At the PW91 level, V<sub>3</sub>HfO<sub>8</sub> (space group Pm) shows a maximum spin magnetic moment on a single atom of 1.122 μ_B.
According to PBE, K4Li2AsP (space group Amm2) (-1.5% biaxial strain in the (001) plane) has a maximum distance from Li to its first-shell neighbors of 2.489 angstrom and an ε<sub>zz</sub> (z normal to the (001) plane) of 1.087 %.